DFT-PBEsol predicts that CsSmHgTe3 (Cmcm) has an energy to lift an f electron into the empty bands, in the Hubbard-I limit of 6.9 eV. DFT-PBEsol gives NdTe (Fm-3m) an energy to lift an f electron into the empty bands, in the Hubbard-I limit of 5.9 eV.